First-principles data

AlGa₂In₅N₈ (Cm) by LDA (remark: doubtful: it includes the strain energy of another functional's geometry) -> mixing energy relative to In₅Al₃N₈ and In₅Ga₃N₈ in the Cm structure 1.584 meV/atom